First-principles data

Q: What does r2SCAN+D3(BJ) give for rhombohedral ordered GaSe0.5S0.5 [R3m] (-1% [1-100] uniaxial strain)?
A: The avg. transverse strain εT is 0.238 %.

Task: estimate the r²SCAN result for Hg2GeSiAs4 [I-4] (+2% uniaxial strain along [001]).
Answer: avg. transverse strain εT -0.687 %

Task: estimate the r²SCAN result for WC-type molybdenum phosphide (+2.4% [1-100] uniaxial strain).
Answer: avg. transverse strain εT -0.553 %

Q: What does r2SCAN+D3(BJ) give for TiMoS3Se [P3m1] (+2.25% uniaxial strain along [11-20])?
A: The avg. transverse strain εT is -0.518 %.

Task: estimate the r²SCAN result for TiAl3-type Pd3In [I4/mmm] (+0.75% uniaxial strain along [110]).
Answer: avg. transverse strain εT -0.284 %

Q: What does r²SCAN give for rhombohedral barium bismuthate [R-3] (+1.6% [0001] uniaxial strain)?
A: The avg. transverse strain εT is -0.443 %.

Q: What does rev-vdW-DF2 give for rhombohedral molybdenum disulfide (+3% [11-20] uniaxial strain)?
A: The avg. transverse strain εT is -0.736 %.

Q: What does GGA-PBEsol give for tetragonal gadolinium vanadate [P4/nbm] (-2% [110] uniaxial strain)?
A: The avg. transverse strain εT is 0.625 %.

Q: What does r2SCAN+D3(BJ) give for rhombohedral BiSbAs2 [R3m] (-1% [1-100] uniaxial strain)?
A: The avg. transverse strain εT is 0.345 %.

Task: estimate the r2SCAN+D3(BJ) result for orthorhombic InSbS3 [Cmc21] (+2.4% [010] uniaxial strain).
Answer: avg. transverse strain εT -0.141 %

Task: estimate the r²SCAN result for tetragonal BaMgZnGa2 [I-4m2] (+2% [110] uniaxial strain).
Answer: avg. transverse strain εT -0.501 %

Q: What does r²SCAN give for hexagonal CsY2TlSe4 [P-6m2] (-1% [0001] uniaxial strain)?
A: The avg. transverse strain εT is 0.260 %.

Task: estimate the r²SCAN result for tetragonal Al3AsSb2 [I-4m2] (+1.5% [001] uniaxial strain).
Answer: avg. transverse strain εT -0.468 %

Task: estimate the HSE result for rhombohedral ordered Cd0.25Hg0.25Zn0.5S [R3m] (-4.5% [11-20] uniaxial strain).
Answer: avg. transverse strain εT 1.395 %

Task: estimate the r²SCAN result for Ti6Ga2C [P4/mmm] (+1% uniaxial strain along [001]).
Answer: avg. transverse strain εT -0.268 %

Task: estimate the r²SCAN result for tetragonal magnesium boron nitride [P4/mmm] (-2.4% [001] uniaxial strain).
Answer: avg. transverse strain εT 0.436 %